Computed values

compound & symmetry & case & method & remark & result \\
\hline
C₆H₆ adsorbed on the W(110) surface & - & - & optB88-vdW//rev-vdW-DF2 & the same calculation in rev-vdW-DF2 missed its lab check on binding energies & harmonic free energy of adsorption at 10 Pa (200 °C) -1.11 eV; harmonic free energy of adsorption at 10 Pa (300 °C) -0.85 eV; harmonic free energy of adsorption at 10 Pa (400 °C) -0.59 eV \\
bond scission of adsorbed CCC(C)O that gives CCCC* and O* on ruthenium (101̄1) & - & - & rev-vdW-DF2 & this method missed its lab check & activation barrier from the adsorbed reactant 1.21 eV \\
bare C54-TiSi2(001) & - & tetrakis(dimethylamido)molybdenum adsorbed, 1.57 nm² cell & r2SCAN+rVV10 & the slab has a lower form & shortest distance from the molecule's Mo to the surface's Si 2.52 Å; shortest distance from the molecule's N to the surface's Ti 2.12 Å; shortest distance from the molecule's C to the surface's Ti 2.65 Å; elongation of the molecule's most stretched Mo-N bond on adsorption 18 %; net Bader charge of the adsorbed molecule -0.88 e \\
beta-Si₃N₄ & - & P_Si, charge -2, spin 1/2, about C1 symmetry, nucleus: Si with 4 N at 1.73 to 1.74 Å, 5.55 Å from the atom with the most spin & HSE06 & this charge is never the stable one; the isotropic part lacks core polarization & principal ²⁹Si hyperfine value (smallest in size) -5.31 MHz; principal ²⁹Si hyperfine value (middle in size) -5.41 MHz; principal ²⁹Si hyperfine value (largest in size) -5.94 MHz \\
tetragonal CuAl₂ & I4/mcm, #140 & S bound to the Cu vacancy, S coordinated by 5 Al and 1 Cu, one Al displaced from its own site onto the Cu sublattice, vacancy formation energy included, S referenced to S₂ gas and removed Cu to elemental Cu & PBEsol on rescaled r2SCAN geometries & not checked against measurements & solution energy (without zero-point energy) 0.22 eV; solution energy (with zero-point energy from r2SCAN) 0.25 eV \\
a-SiO₂ with an OH site density of 4.1 sites/nm² & - & reaction O-H* + MoCl5 → O-MoCl4* + HCl at a full inhibitor layer of (3-aminopropyl)triethoxysilane (bound by APTES + H* → SiC7H18NO2* + C2H6O; 1.4 per nm²), 1.45 nm² periodic slab model & r2SCAN+rVV10 & an unconfirmed saddle; one patch of a glass that a learned potential made; the slab has a lower form & reacting H-Cl distance at the transition state 1.70 Å; reacting Mo-O distance at the transition state 1.96 Å; reacting O-H distance at the transition state (shortest of 3) 1.00 Å; reacting O-H distance at the transition state (longest of 3) 1.67 Å; reacting Mo-Cl distance at the transition state 2.56 Å \\
amorphous In-Zn oxide (In:Zn = 1:2) & - & In atom (neighbours O at 2.03, 2.12, 2.18 and 2.24 Å; H at 1.86 Å; nearest metal Zn at 2.83 Å; 1.86 Å from the defect) at an O vacancy holding one H (charge +1; as H on metal; the missing O was bonded to 4 In; nearest metals In at 1.9 Å, In at 2.2 Å, In at 2.5 Å, Zn at 2.9 Å and In at 2.9 Å) & r2SCAN ΔSCF & not checked against measurements; a learned potential made the glass; without the cell's charged background, about 0.2 eV higher per unit of positive charge & core-level In 3d binding-energy shift (relative to its element's mean in the defect-free film) 0.15 eV \\
[Cu(NH₃)₅]²⁺ complex in water & - & square pyramidal, doublet & B3LYP-D4/C-PCM with no outer waters & - & shortest bond length from Cu to ammonia 2.066 Å; longest bond length from Cu to ammonia 2.256 Å \\
α-GaN & - & Fᵢ–Al_Ga center, most favourable atomic arrangement for each defect charge & HSE06 & not checked against measurements & transition level above valence band (+1/-1) 0.72 eV; pressure coefficient of the transition level's height above the valence band (+1/-1) -10 meV/GPa; pressure coefficient of the transition level's depth below the conduction band (+1/-1) 48 meV/GPa \\
CH3 adsorbed on Rh(111) precovered with 1.3 acac per nm² & - & 1.57 nm² cell, acac: acetylacetonate & r2SCAN+rVV10//rev-vdW-DF2 & the same calculation in rev-vdW-DF2 missed its lab check on clean surfaces; the slab's lower magnetic state isn't used; the clean surface's cell may differ in width & change in adsorption energy from the clean surface (positive if weaker) 0.08 eV \\
amorphous In-Ga-Zn oxide (In:Ga:Zn = 1:2:1) & - & O atom (bonded to 2 In and 1 Ga; 3.23 Å from the defect) at an O vacancy (charge 0; the missing O was bonded to 1 In and 2 Ga; nearest metals Ga at 1.4 Å, In at 1.7 Å, Ga at 2.9 Å, Zn at 3.3 Å and Ga at 3.4 Å) & HSE06 on r2SCAN geometries & such values missed their lab check; a learned potential made the glass & quadrupole coupling C_Q of ¹⁷O 5.88 MHz \\
Hf(NMe2)4 adsorbed on chlorinated rutile TiO2(110), with 2.6 terminal Cl and 2.6 bridging Cl per nm² & - & coverage 0.87 per nm², reacted: its Hf on 2 Cl and 1 O, rearranged, and in the adsorbate 1 Hf-N bond opened and 1 N-N bond formed & HSE06-D3//r2SCAN+rVV10 & not checked against measurements; electrons probably enter the slab's conduction band, so it's sensitive to the cell and method; depends on the slab's thickness; other products may be lower & reactive adsorption energy from the gas (negative if exothermic) -1.87 eV \\
In-Zn-O in the amorphous phase (In:Zn at. ratio 1:5) & - & Zn atom (bonded to 4 O; 3.77 Å from the defect) at an O vacancy (charge +2; the missing O was bonded to 4 Zn; nearest metals Zn at 2.1 Å, Zn at 2.5 Å, Zn at 2.6 Å, Zn at 2.7 Å and Zn at 3.7 Å) & LAK on r2SCAN geometries & such values missed their lab check; a learned potential made the glass; includes a lasting rearrangement of the glass & quadrupole coupling C_Q of ⁶⁷Zn 16.2 MHz \\
gaseous ReO2Br & - & name: bromodioxorhenium & ωB97M-V without VV10//ωB97X-D3(BJ) & not checked against measurements & mean static electronic polarizability 9.54 Å³ \\
defect complex of an oxygen vacancy and an added fluorine atom near the a-HfO₂/a-InGaZnO₄ heterointerface & - & a-InGaZnO₄ side of interface 1, d = 1.0 Å & HSE06 & one site in one model; not checked against measurements & binding energy (positive if bound) relative to a free F atom (charge 0 before and after) 4.14 eV \\
RuAl & Pm-3m & F trapped at a vacancy of Ru, F next to 2 Al and 2 Ru & r2SCAN & not checked against measurements & binding energy of interstitial F to the vacancy (positive if they attract, without zero-point energy) 3.00 eV; binding energy of interstitial F to the vacancy (positive if they attract, with zero-point energy) 3.02 eV \\
a-SiO₂ with OH:Si = 1:6 (Si₃₆O₇₅H₆ cell) & - & reaction Si-O + HF → Si-F + H-O of one molecule with one Si-O bond, one site chosen for a low-lying TS, d(Si–O) = 1.64 Å, ∠Si–O–Si = 120°, 4 O on the attacked Si, 2 Si on the leaving O & r2SCAN+rVV10 & this method missed its lab check on reaction energies; the glass is a bond-switching model; counted from a lower form of the glass & reaction energy (from the free gas and the empty glass, negative if favourable) -0.69 eV \\
amorphous-phase ZrO₂ & - & one H2O molecule, lowest-energy site in one cell, centered 1.95 Å from the nearest atom of the pristine glass, shortest contact H–O 1.36 Å & rev-vdW-DF2 on r2SCAN+rVV10 geometries & not checked against measurements; a learned potential made the glass; bonds of the glass change; for the intact gas, which may also react with the glass & solution energy (from the free gas, negative if bound) -0.10 eV \\
low-density amorphous structure of InGaZnO₄ at 4.75 grams per cubic centimetre & - & Ga atom (bonded to 4 O; 3.47 Å from the defect) at interstitial H (charge -1; as a hydroxyl; nearest metals Zn at 2.5 Å, In at 2.8 Å, Ga at 2.9 Å, In at 2.9 Å and Ga at 3.5 Å) & HSE06 on r2SCAN geometries & such values missed their lab check; a learned potential made the glass; it may ionize in a larger cell; metals trap two of the electrons, and in HSE06 such forms are almost never as stable as charge +1; includes a lasting rearrangement of the glass & quadrupole coupling C_Q of ⁷¹Ga -9.1 MHz \\
C15 TaV₂ & - & relaxed using the r2SCAN functional & r2SCAN & - & product ρλ of resistivity and mean free path (constant mean free path) 9.48 ×10⁻¹⁶ Ω m² \\
an adlayer of SiH on Ni(111) & - & 0.85 nm² cell & RPBE//rev-vdW-DF2 & not checked against measurements; at best metastable in rev-vdW-DF2 & mean formation energy per adsorbate (15.3 per nm², against SiH4(g) and H2(g)) -0.23 eV \\
monoclinic HfO₂ & - & Pd_Hf, charge state 0 & r2SCAN & such values missed their lab check, which had only other elements & initial-state Hf 4f binding-energy shift from the perfect crystal (one atom 3.1 Å from the defect's centre) 0.04 eV; initial-state Hf 4f binding-energy shift from the perfect crystal (one atom 3.3 Å from the defect's centre) 0.10 eV; initial-state Hf 4f binding-energy shift from the perfect crystal (one atom 3.4 Å from the defect's centre, the lower in value of 2 sorts there) -0.03 eV; initial-state Hf 4f binding-energy shift from the perfect crystal (one atom 3.4 Å from the defect's centre, the higher in value of 2 sorts there) 0.05 eV; initial-state Hf 4f binding-energy shift from the perfect crystal (one atom 3.6 Å from the defect's centre, the lower in value of 2 sorts there) -0.21 eV; initial-state Hf 4f binding-energy shift from the perfect crystal (one atom 3.6 Å from the defect's centre, the higher in value of 2 sorts there) -0.12 eV \\
reaction Sc(Me-amd)3(g) + 3/2 [AlH(CH3)2]2(g) → Al3Sc(s) + 3 CH3CHNCH3(g) + 3/2 C2H4(g) + 3 HCN(g) + 3 H2(g) + 3 CH4(g) & - & Me-amd: N,N'-dimethylacetamidinate & ωB97M(2) with measured sublimation enthalpies and rev-vdW-DF2's formation energy of the solid & the same calculation in ωB97M-V missed its lab check & reaction enthalpy at 298 K 7.81 eV \\
gaseous SiEtF3⁺ & - & doublet, cation of: ethyltrifluorosilane & ωB97X-D3(BJ) & - & Si-C distance (center to ligand) 2.079 Å; Si-F distance (center to ligand) 1.549 Å; smallest C-Si-F angle 102 degrees; largest C-Si-F angle 104 degrees; F-Si-F angle 115 degrees \\